First-principles data

ωB97M-V/SMD//B3LYP-D4 with no outer waters predicts that aqueous [Co(H3SiO4)2(H2O)4]⁺ (octahedral, singlet, ligand bound by 2 O, protonated at O ×6; ligand, in any protonation state: silicate) has a highest occupied molecular orbital (HOMO) energy of -10.760 eV, a lowest unoccupied MO energy (orbital may be spatially diffuse) of -0.469 eV, an implicit solvation energy of -390.2 kJ mol⁻¹ and an electric dipole moment with respect to the center of mass of 14.61 D.
LDA on r2SCAN+rVV10 geometries predicts that (111)-oriented polar orthorhombic ZrO₂ (space group Pca2_1) between short-circuited (0001)-oriented ruthenium electrodes (6 cation planes thick, hcp Ru strained to fit the film, abrupt single-domain model, polarization counted from cubic fluorite, with 1/2 O removed for each outermost cation at its top interface, polarized toward the top interface) (remark: the same calculation in HSE06 missed its lab check) has a Schottky barrier for electrons ΦBn (P away from the contact) of 1.27 eV, an electron barrier height for polarization directed toward the interface of 1.15 eV, a hole Schottky barrier height with polarization pointing away from the interface of 2.51 eV and a p-type Schottky barrier with polarisation pointing towards the interface of 2.63 eV.
HSE06 ΔSCF on r2SCAN+rVV10 geometries predicts that a C atom (bonded to 3 H and C; one of 9 alike) of intact adsorbed Al(tBu)3 on OH-terminated α-cristobalite SiO₂(101) bearing 4.9 single Si–OH groups per square nanometer (surface coverage 0.61 nm⁻²) (remark: its lab check passed, but had no case like this) has a BE(C 1s) relative to E_vac of the surface prior to adsorption (single-line experimental calibration) of 289.27 eV.
PBEsol ΔSCF on HSE06 geometries gives an N atom (bonded to 3 Si at 1.70 to 1.92 Å; 2.7 Å from the defect's centre; 1.0 Å into the amorphous Si3N4 from the interface) at an O vacancy (charge -1; spin moment 1 μB; 0.4 Å into the amorphous SiO2 from the interface) in a stack of SiO2 on Si3N4 (remark: atoms' shifts narrowly missed their lab check; one small model of the interface; the mean of any spin-split line; the carrier is trapped on other atoms nearby) a N 1s core-level shift relative to the same atom in the defect-free structure of -1.42 eV.
DD-r2SCAN + one-dimensional multiphonon theory with HSE06 coupling gives Ca substituting for Hf paired with the O vacancy in m-hafnium(IV) oxide (3-fold Hf-coordinated O site, mean distance 2.08 Å, total magnetic moment 1 μB for q = +1 and 0 μB for q = 0) (remark: one charge is never the lowest (negative U); the host also self-traps holes; from an extrapolated curve; near or past the s-wave limit, so it only shows fast capture; such values missed their lab check badly, and real capture can be far faster) a direct multiphonon hole capture cross-section at 300 K, charge state 0 of 5e-14 cm².
r2SCAN on r2SCAN+rVV10 geometries predicts that intact adsorbed MeOH on clean (111) facet of bixbyite-structured In₂O₃ (surface coverage 0.56 nm⁻²) has an adsorbate-induced vacuum level shift relative to the adsorbate-free surface of -0.32 eV.
r2SCAN on r2SCAN+rVV10 geometries gives a surface Y atom (bonded to 5 O, and to Cl of the adsorbate; 1.4 Å below the adsorbate-free surface's top heavy atom) beside reacted MoO2Cl2 (split into ClMoO2 (on O and Y) and Cl (on Y)) on fluorinated bixbyite Y2O3(111), with 3.1 bridging F per nm² (coverage 0.52 per nm²) (remark: other products may be lower) an Y Bader charge (ground state) of 2.22 e and a QTAIM charge of Y in the presence of the core hole, including the hole's charge of 2.52 e.
transition-state theory on HSE06-D3(BJ)//r2SCAN+rVV10 predicts that the etch step (*Si)3CH + CH3(g) → (*Si)3C• + CH4(g) (CH3• taking H) on 4H-SiC(000-1), with one H on each top C atom (0.98 nm² cell) (remark: this method missed its lab check on barriers; on the hexagonally stacked one of this polytype's two terraces; semilocal DFT tends to lower or remove radicals' barriers) has a log10 of the reaction rate per free site in s⁻¹ from the gas phase at 1 Torr and 25 °C of 1.5, a log10 of the reaction rate per free site in s⁻¹ from the gas phase at 1 Torr and 250 °C of 2.5, a log10 of the reaction rate per free site in s⁻¹ from the gas phase at 1 Torr and 600 °C of 3.3, a base-10 logarithm of the first-order rate constant in s⁻¹ for reaction of the adsorbed reactant at 25 °C of 6.6 and a base-10 logarithm of the first-order rate constant in s⁻¹ for reaction of the adsorbed reactant at 250 °C of 8.3.
binary-encounter-Bethe (BEB) theory on G0W0 levels//ωB97X-D3(BJ) gives gaseous tBuCHO (name: 2,2-dimethylpropanal) (remark: not checked against measurements) an electron-impact ionisation rate coefficient for Maxwellian electrons at kT = 2 eV of 1.9e-16 m³/s, an electron-impact ionisation rate coefficient for Maxwellian electrons at kT = 3 eV of 2e-15 m³/s, an electron-impact ionisation rate coefficient for Maxwellian electrons at kT = 5 eV of 1.5e-14 m³/s and an electron-impact ionisation rate coefficient for Maxwellian electrons at kT = 10 eV of 9.2e-14 m³/s.
r2SCAN on PBEsol geometries predicts that randomly placed Cu atoms on Ir sites in Ir (Fm-3m) (5.8 per 100 lattice sites) has a density of states at the Fermi level of 0.87 states/(eV atom).
HSE06 on r2SCAN geometries gives an O atom (bonded to 2 Ga and 1 Zn; 2.56 Å from the defect) at interstitial H (charge -1; as a hydroxyl; nearest metals Ga at 2.3 Å, Zn at 2.5 Å, Zn at 2.8 Å, Ga at 2.9 Å and In at 2.9 Å) in non-crystalline In–Ga–Zn oxide with [In]:[Ga]:[Zn] = 2:3:1 (remark: such values missed their lab check; a learned potential made the glass; it may ionize in a larger cell; metals trap two of the electrons, and in HSE06 such forms are almost never as stable as charge +1) a ¹⁷O quadrupole coupling C_Q (eQV_zz/h) of 4.87 MHz.
r2SCAN gives one hydrogen atom introduced into the amorphous Ta₇₅Si₂₅ structure (single-cell value, strongest binding site, Ta neighbor distances 1.99/2.02/2.07/2.11 Å, w/o ZPE) (remark: this method missed its lab check on diffusion barriers; a learned potential made the glass) an E_sol (most stable site, per atom, vs. H₂ gas) of -0.51 eV.
PBEsol predicts that a single Si adatom on clean MgO(100) (remark: the same calculation in r2SCAN+rVV10 missed its lab check on barriers; assumes that the spin changes freely along the path) has a minimum activation energy for surface diffusion by hopping of 0.702 eV.
PBEsol predicts that the bcc Mo(001) / Cu-terminated θ-CuAl2(001) junction (bottom-up sequence, lattice matching 4:1 (surface cells), largest strain 2.5%, in-plane rotation of close-packed rows 45° per successive crystal) (remark: the same calculation in r2SCAN missed its lab check; an idealized interface; the two crystals' first layers interlock; a layer is distorted or partly rebuilt; a lower structure may exist) has a Wad of the Mo/CuAl₂ interface with Mo below of 4.99 J/m2.
r2SCAN gives Rh substituting for Hf in ordered Hf₀.₅Zr₀.₅O₂ (Pc) (total magnetization (μB): 1 for q = -4, 0 for q = -5, metastable minimum for q = -5) (remark: it has rearranged away from the named sites; one charge is never the lowest (negative U); such values missed their lab check) an energy released on relaxing charge state -4 from the equilibrium geometry of charge state -5 to its own of 1.08 eV, a Huang-Rhys parameter for charge state -4, from the relaxed geometry of charge state -5 of 38, a 1D effective phonon energy ħΩ, charge -4, -4/-5 CCD of 23 meV, an energy released on relaxing charge state -5 from the equilibrium geometry of charge state -4 to its own of 0.98 eV, a Huang-Rhys parameter for charge state -5, from the relaxed geometry of charge state -4 of 32 and a 1D effective phonon energy ħΩ, charge -5, -4/-5 CCD of 24 meV.
HSE06 gives Zn substituting for Ga paired with the P vacancy in zinc-blende gallium monophosphide (F4̄3m) (charge +1, spin 1/2, about C3v symmetry, nucleus: P with 4 Ga at 2.36 Å, 5.8 Å from the atom with the most spin, mean of 3 alike) (remark: this charge is never the stable one) a Voronoi spin population of the atom of 0.008 electrons, an integrated s spin density inside the atomic PAW sphere of 0.001 electrons and a local p-channel spin population (PAW-sphere projection) of 0.004 electrons.
r2SCAN gives C trapped at a vacancy of Ru in RuO2 (P42/mnm) (C next to 3 O, including the vacancy's formation, C taken from CH4 with release of H2, removed Ru referred to the pure element) (remark: not checked against measurements; run without spin, though r2SCAN would give the crystal moments) a solution energy without ZPE correction of 3.49 eV and a solution energy E_sol including zero-point energy of 3.01 eV.
rev-vdW-DF2 predicts that the reaction Si2H6* → 2 SiH3* on Si-terminated tetragonal MoSi2(112) precovered with 3.6 (Cp) per nm² (1.65 nm² cell) (remark: not checked against measurements; the layer rearranges into a higher form than its reference, and a lower one may exist; the search may have missed a lower arrangement of the layer) has a ΔrE for separately adsorbed species of -0.25 eV.
ωB97M-V//ωB97X-D3(BJ) gives the gas-phase addition CrO2Cl2 + BCl3 → CrO(BCl2O)Cl3 (remark: not checked against measurements; part of the path wasn't followed, so the barrier may be higher) an enthalpy of the singlet transition state for step 1 of 2 relative to the separated reactants at 298 K of 65.1 kJ mol⁻¹.
HSE06 on r2SCAN geometries gives a Zn atom (neighbours O at 1.98, 1.99, 2.03 and 2.04 Å; nearest metal Zn at 2.84 Å; 3.05 Å from the defect) at an O vacancy with one H 3.4 Å away (charge 0; as H on metal; the missing O was bonded to 1 Ga and 3 Zn; the metals nearest to the vacant site are Ga at 1.6 Å, Zn at 1.9 Å, Zn at 2.4 Å, Zn at 2.5 Å and Zn at 3.3 Å) in amorphous Ga-Zn oxide (Ga:Zn = 1:5) (remark: not checked against measurements; a learned potential made the glass; the structure isn't a minimum in HSE06; the isotropic part lacks core polarization; this form is never the stable one in HSE06) an a_iso(⁶⁷Zn) of 7.4 MHz, a principal ⁶⁷Zn HFCC (smallest in magnitude) of 6.8 MHz, a ⁶⁷Zn hyperfine principal value (intermediate in magnitude) of 6.9 MHz and a principal ⁶⁷Zn hyperfine coupling constant of largest magnitude of 8.4 MHz.
RPBE on r2SCAN+rVV10 geometries predicts that (001)-oriented polar orthorhombic Hf₀.₅Zr₀.₅O₂ (space group Pca2_1) between short-circuited (110)-oriented silver electrodes (8-cation-plane slab with ordered cations, fcc Ag epitaxially strained to the slab, atomically abrupt contacts, no domain walls, zero of polarization at cubic fluorite) (remark: the same calculation in r2SCAN+rVV10 missed its lab check; the electrode is strained by up to 6.8%; an electrode reconstructed; includes any change in the interface's bonding) has a change in electron Schottky barrier height on polarization reversal (P away from minus toward the electrode) of 0.47 eV.
HSE06 predicts that Al substituting for Ge paired with Al substituting for Ge in rutile germanium(IV) oxide (P4₂/mnm) (charge -1, spin 1/2, about Cs symmetry, nucleus: O with 2 Ge at 1.85 to 1.87 Å and 1 Al at 1.91 Å, 2.67 Å from the atom with the most spin, mean of 2 alike) has an isotropic hyperfine interaction with the oxygen-17 nucleus of -5.21 MHz, a ¹⁷O anisotropic HFCC A_aniso (A∥ = A_iso + 2A_aniso) of -4.91 MHz, a ¹⁷O quadrupole coupling constant of 6.90 MHz, an asymmetry parameter of the electric-field-gradient (EFG) tensor of 0.36, a Voronoi spin population of the atom of 0.025 electrons and an integrated s spin density inside the atomic PAW sphere of 0.001 electrons.
PBEsol gives the band of the torsion of OH bonded to Ga (one mode per cell) at the reacting site before the step O-H* + MoO2Cl2 → O-MoO2Cl* + HCl on amorphous InGaZnO₄ surface model (OH coverage = 6.9 nm⁻²) (supercell cross-section 1.2 nm²) (remark: not checked against measurements; one small patch, and a learned potential made the glass) an IR intensity per cell with the field normal to the surface of 0.2 km/mol.
TASK predicts that O interstitial near the amorphous HfO₂/amorphous Al₂O₃ interface (interface 1, 1.9 Å inside the a-Al₂O₃, the +2 charge state binding to 1 Al and 2 Hf, the -2 state to 2 Al and 1 Hf) (remark: one site in one model; a metastable level in HSE06; the defect moves or rebonds away from this site; not converged with the cell's size; its depth differs with its charge; the same calculation in HSE06 missed its lab check) has a Fermi level above the amorphous HfO₂ VBM at which charge states -1 and -2 have equal formation energy of 1.12 eV.
HSE06 gives V_O + H near the interface of a-HfO₂ on a-SiO₂ (d_int = 1.5 Å (in a-SiO₂, from interface #1)) (remark: one site in one model; not checked against measurements) a binding energy versus interstitial H 4.0 Å into amorphous SiO₂, positive if bound, EF at the center of the a-HfO₂ band gap of 1.21 eV.
r2SCAN predicts that Li_i at the 30° As-core Shockley partial in boron monoarsenide (F4̄3m) (Burgers vector 1/6⟨112⟩, line along ⟨110⟩, glide plane (111), core structure: glide set, with its core atoms paired along the line, one defect per 13.5 Å of line) (remark: not checked against measurements; includes the potential of a charged line, which depends on the cell) has a charge transition level ε(+1/-1) at the dislocation core, relative to the bulk VBM of 0.24 eV.
rev-vdW-DF2 predicts that an ordered monolayer of the sulfonic acid C10H5F17O3S (R-SO3H → RSO3* + ½ H2, R = 1H,1H,2H,2H-perfluorodecyl) on clean Ta(110) (remark: not checked against measurements; a small difference, which magnifies errors) has a reaction energy ΔEr per molecule inserted into the monolayer (from 2.61 to 3.26 molecules/nm², negative if downhill) of -3.6 eV and a reaction energy ΔEr per molecule inserted into the monolayer (from 3.26 to 3.72 molecules/nm², negative if downhill) of -2.5 eV.
LAK on r2SCAN geometries predicts that BAs:Cd (F-43m, [Cd] = 1.1×10²¹ cm⁻³, 3.12% of the B sublattice) (periodic dopants in charge state q = 0, undoped lattice parameters from r2SCAN, w/o SOC) (remark: not checked against measurements; its carriers are neither clearly free nor bound; the valence band edge is ill-defined) has a theoretical mean energy of the in-gap dopant band (VBM = 0) of 0.11 eV, a theoretical energy of the in-gap impurity band bottom with respect to the valence band edge of -0.11 eV, a theoretical in-gap impurity band maximum above the valence band edge of 0.42 eV, a fractional occupation of the impurity band in the band gap of 63 %, a percentage cadmium character of the dopant-induced band in the gap of 13 % and a weight on the first coordination shell of Cd of the impurity band (IB) within the bandgap of 27 %.
HSE06 gives a Si vacancy near the interface of SiO₂ on the (112̄0) face of 4H-SiC (in 4H-SiC, d = 3.8 Å from interface 1, site CN = 4 (C)) (remark: one site in one model; the defect moves or rebonds away from this site) a spin-only total magnetic moment of the supercell, charge state +2 of 0.00 μB and a d(C–C), shortest across the vacancy in the +2 charge state of 1.51 Å.
r2SCAN on r2SCAN+rVV10 geometries predicts that the reaction Sn-O + NH3 → Sn-NH2 + H-O of one molecule with one Sn-O bond in vitreous ZnSnO₃ (single representative site, r(Sn–O) = 2.03 Å, 6 O on the attacked Sn, 1 Zn + 2 Sn on the leaving O, angles to the bond 106°/128°) (remark: barely checked against measurements; a learned potential made the glass; other bonds change too; probably about 0.2 eV too low, to judge by coupled cluster on molecules; the search is unsure in glasses with a metal; the energy may include a settling of the glass; a higher saddle may lie on the way) has a TS energy (relative to the isolated molecule and bare glass) of 2.91 eV.
r2SCAN+rVV10 on rescaled PBEsol geometries gives adsorbed atomic O on the (111) surface of Co (Fm-3m) (unreconstructed, with the B step (close-packed, with a triangular microfacet), on the vicinal (332) surface with terraces 11.3 Å wide, one O per 7.3 Å of step, with O at the step, in an fcc hollow, bonded to 2 Co of the step's edge and 1 Co of the terrace) an O magnetic moment of 0.2 μB.
r2SCAN gives Ga on Ru's site in RuSi (Pm-3m) (rich limits set by the pure elements or spontaneous vacancies, ignoring other compounds) (remark: not checked against measurements; may not be converged with the cell's size) a dissolution energy of Ga from bulk Ga (Ru-rich) of 3.18 eV and a dissolution energy of Ga from bulk Ga (Si-rich) of 2.91 eV.